Relaxed structures from a DFT study of the aqueous cleavage of the Sn-O bond of Sn(OH)3-OSn(OH)3 (a cluster model of SnO2) by F⁻; 3 further explicit waters

They can include metastable forms and fragments. Learned potentials proposed many of the starting structures.

An intermediate (1 F, 12 H, 10 O and 2 Sn atoms, charge -1, singlet), relaxed in B3LYP-D4 in a continuum of water:
25
pbc="F F F"
O 0.043 -3.811 0.629
Sn 0.588 -1.847 0.555
O 1.751 -1.731 2.229
O 2.134 -2.382 -0.653
O 1.044 0.237 0.161
Sn 0.004 1.995 -0.406
O -0.871 0.819 -1.855
O -1.478 1.298 1.066
O 1.458 2.597 -1.693
F 0.944 2.825 1.19
O -1.291 3.553 -0.598
O -1.104 -1.155 1.54
O -0.677 -1.641 -1.277
H -0.731 -3.931 1.201
H 1.219 -1.452 2.99
H 2.572 -1.591 -1.003
H -0.796 -0.655 -1.565
H -1.387 0.282 1.272
H 2.091 3.177 -1.243
H -1.778 1.107 -2.042
H -0.975 4.159 -1.287
H -1.885 -1.687 1.322
H -2.396 1.457 0.794
H 1.807 0.483 0.709
H -0.286 -2.106 -2.035

The reactants' complex (1 F, 12 H, 10 O and 2 Sn atoms, charge -1, singlet), relaxed in B3LYP-D4 in a continuum of water:
25
pbc="F F F"
O 0.804 3.202 1.559
Sn -0.291 1.556 1.11
O 1.611 0.497 1.258
O -0.736 1.138 3.041
O -1.097 -0.346 0.513
Sn -0.415 -1.898 -0.781
O -0.419 -0.46 -2.197
O -2.137 -2.812 -0.328
O 1.099 -1.995 0.554
F 2.796 1.45 -0.695
O -2.059 2.445 0.655
O 0.333 -3.267 -2.087
O 0.345 1.77 -0.995
H 0.307 4.002 1.325
H 1.503 -0.483 1.069
H -1.198 0.287 3.107
H 0.019 -0.75 -3.013
H -2.226 -3.627 -0.849
H 1.832 -2.536 0.217
H -2.082 2.695 -0.282
H 1.368 1.71 -1.001
H 0.454 -4.129 -1.657
H 2.219 0.851 0.503
H 0.038 0.989 -1.546
H -2.067 -0.29 0.521
